Formula & Symmetry & Case & Method & Remark & Result \\
\hline
InAlTe3 & No. 14 & (001) surface, 11.1 Å thick layer & HSE03 & - & VBM depth below vacuum 5.6 eV \\
Sc4Ni2GaGe4 & C2/m & (110) surface, 11.4 Å film & r2SCAN meta-GGA & - & surface energy σ 1.8 J m-2 \\
CdGeO3 perovskite & Pnma & (100) surface, 10.6 Å film & DFT-LDA & doubtful: it includes the strain energy of another functional's geometry & surface energy σ 1.3 J m-2 \\
ordered CaS0.8Se0.2 & No. 12 & (010) surface, 8.0 Å thick layer & HSE06 hybrid DFT & - & EA 1.9 eV \\
Ba8Pd3Cu & R-3m & Pt substituting for Pd, 1 in 6 & PET-MAD-S 1.6 (machine-learned potential) & - & energy of substitution -0.9 eV \\
In2AlAsSb2 & No. 6 & neutral Sb_{In} defect (site 4 of 4), cell size N_atoms = 24 & BEEF-vdW & - & theoretical highest occupied to lowest unoccupied eigenvalue gap 0.000 eV \\
Zr4PtCu & No. 123 & - & HSE06 hybrid DFT & doubtful: it includes the strain energy of another functional's geometry & formation enthalpy -0.5 eV per atom \\
RaSrNiWO6 & No. 216 & - & BEEF-vdW & not the ground state & maximum local spin moment 1.609 μ_B \\
La2RhPtP2 & No. 187 & (11-20) surface, 6.2 Å thick layer & HSE06 hybrid DFT & - & DOS near EF (about ±0.2 eV) 0.545 states/eV per atom \\
TlFeBr3 & No. 62 & - & HSE06 hybrid DFT & - & volume per atom 29 Å³/atom \\
Y4Ag & I4/mmm & - & WC & - & theoretical energy band gap 0.0 eV \\
Fe2CoPdNi2 & No. 12 & (100) surface, 11.3 Å thick layer & r2SCAN meta-GGA & - & total magnetic moment per atom 1.6 μB per atom \\
Mg4Zr5 & I4/mmm & (100) surface, 14.1 Å film & r2SCAN meta-GGA & - & surface energy σ 1.6 J m-2 \\
NbAu2 & No. 191 & - & HISS & - & DOS near EF (about ±0.4 eV) 0.240 states/eV per atom \\
Mg2CdZn2Te5 & No. 119 & (100) surface, 4.4 Å thick layer & HSE06 hybrid DFT & - & EA 3.0 eV \\
HfPdCu & No. 107 & (100) surface, 8.4 Å thick layer & r2SCAN meta-GGA & - & vacuum work function 4.1 eV \\